First-principles data

* La₄Ti₂O₉ (space group P2/c): r2SCAN+U largest site-resolved magnetic moment 0.63 μB, magnetic polarization J 0.06 T
* TaNb₂N₅ (023) surface (space group Cmcm): r2SCAN surface formation energy 1.2 J m-2
* KNdF₄ (space group Pnma): r2SCAN0 volume per atom 15 Å³/atom
* NaTlRhMo₂O₃(PO₄)₃ (space group P1): r2SCAN+U net spin moment 0.1 Bohr magnetons per atom